Cs2CoS2F (space group P-3m1), neutral S vacancy, 24-atom cell, from the pure elements; r2SCAN+rVV10 (remark: doubtful); formation energy: 2.3 eV
HfZr2Zn3 (space group P4/mmm), (110) surface, 11.6 Å film; mBEEF (remark: doubtful: it includes the strain energy of another functional's geometry); surface energy: 1.8 J/m²
CoCu7 (space group I4/mmm), neutral missing Cu atom (site 3 of 3), 32-atom simulation cell, Cu-rich chemical potentials; MACE-MPA-0 (machine-learned potential); formation energy: 1.2 eV
TaPt6Al (space group P4/mmm); r2SCAN; lattice constant a: 3.940 Å; lattice constant c: 7.841 Å
Ga2GeS (space group I-42d); optB88-vdW; volume: 24 Å³ per atom
Ge3Si6C (space group R3m); optPBE-vdW; density of states within about 0.2 eV of the Fermi level: 0.069 states/eV per atom
(0001) AmCl3 surface (space group P63/m), 6.2 Å thick layer; LDA+U (remark: doubtful); work function: 6.7 eV
LaTl2BiSe4 (space group P2/m), neutral missing Bi atom, 32-atom supercell; r2SCAN; mean outward shift of the defect site's first shell of neighbours: 0.331 Å; largest shift of a host atom: 0.779 Å
Co5Pd (space group P-3m1); HISS (remark: doubtful: the cells may be in different spin or electronic states, so their differences needn't come from the stated change); magnetic moment: 1.7 μB per atom
In2Ga4P3As3 (space group P1), Sn at the In position (next to 2 As and 2 P), 1 in every 4 substituted; r2SCAN (remark: doubtful); substitution energy: 1.3 eV
purple plague (AuAl2), Zr at the Al position, 1 in every 32 substituted; PBEsol (remark: doubtful); density of states within about 0.4 eV of the Fermi level: 0.331 states/eV per atom
(11-20) CoPdNi2 surface (space group P-6m2), 7.7 Å thick layer; HSE06 (remark: doubtful: the run may have ended in a false, metastable or unconverged electronic or spin state); density of states within about 0.2 eV of the Fermi level: 0.233 states/eV per atom; spin polarisation near the Fermi level: -4.28 %; largest spin moment on one atom: 2.226 μB
Ni2AgSn, (100) film, about 9 Å thick ({0001} on the underlying hexagonal axes); vdW-DF2; work function: 4.9 eV
MgO8Cl2 (space group P21/c), F at the O position (site 4 of 4), 1 in every 32 substituted; r2SCAN; substitution energy: -0.5 eV
La3Y2LuO9 (space group P3m1), neutral missing Y atom (site 2 of 2), 45-atom supercell, elemental reference states; SevenNet-l3i5 (machine-learned potential); formation energy: 11.5 eV
K2Li3I5 (space group C2/m), Mg substituting for Li (4-fold site), 1 in 9; HSE06; calculated widest gap near the Fermi level: 3.241 eV; calculated gap between filled and empty levels: 1.048 eV; net spin moment of the cell: 1 μB; largest spin moment on one atom: 0.373 μB
Hf3Ti3Ge2Si (space group P31m), neutral Hf-on-Ti antisite defect, 27-atom supercell, elemental reference states; r2SCAN; formation energy: 0.4 eV
(110) Y5RhAu4 surface (space group P4/mmm), 7.5 Å thick layer; HSE06; calculated band gap: 0.0 eV
TiMoB4 (space group P6/mmm); HSE06; density of states within about 0.4 eV of the Fermi level: 0.282 states/eV per atom
TiNbCAs (space group P-3m1), B substituting for C (next to 6 Nb), 1 in 8; OFR2; density of states within about 0.4 eV of the Fermi level: 0.318 states/eV per atom
MgZr3Pd12 (space group P4/mmm), neutral Mg-on-Pd antisite defect (site 3 of 5), 32-atom supercell, elemental reference states; MACE-MPA-0 (machine-learned potential); formation energy: 1.4 eV
Mg5AgIn4 (space group P4/mmm), neutral missing In atom (site 2 of 2), 40-atom supercell, elemental reference states; PBEsol (remark: doubtful); formation energy: 0.8 eV
(10-10) Ga6SbAs5 surface (space group P31m), 6.1 Å thick layer; HSE06@PBE; calculated smallest direct gap: 1.742 eV
BaFe2H6 (space group P6/mmm); PBEsol; lowest optical phonon at the zone centre (negative if imaginary): 115.7 cm⁻¹
CdGeTeO6 (space group P312); mBEEF (remark: doubtful: it includes the strain energy of another functional's geometry); formation energy: -1.5 eV per atom
ZrV2SnSe8 (space group C2), two-dimensional crystal, 1-layer; vdW-DF-cx; density of states within about 0.2 eV of the Fermi level: 0.476 states/eV per atom; spin polarisation near the Fermi level: 78.20 %; largest spin moment on one atom: 1.230 μB
Ti4Zr2CoRh5 (space group I4/mmm); HSE06 (remark: doubtful: it includes the strain energy of another functional's geometry); formation energy: -0.9 eV per atom
Fe10SnSi (space group C2/m); MACE-MPA-0 (machine-learned potential); volume: 12 Å³ per atom
Ga7P2AsSb4 (space group R3m), neutral P interstitial, 42-atom cell, from the pure elements; PBEsol (remark: doubtful: it relaxed to a cell whose proportions differ from the given one's by over 8%); formation energy: 1.7 eV
NbW3S4Se4 (space group P-6m2), neutral Se vacancy (site 1 of 2), 36-atom cell; TM; density of states within about 0.4 eV of the Fermi level: 0.257 states/eV per atom
La2Pd4Ga3Si (space group C222), neutral missing Pd atom (site 3 of 3), 30-atom supercell; PBEsol; density of states within about 0.4 eV of the Fermi level: 0.637 states/eV per atom
Pd3Bi3Sb (space group R-3), Au at the Bi position, 1 in every 12 substituted; HSE06 (remark: doubtful: it includes the strain energy of another functional's geometry); substitution energy: 0.4 eV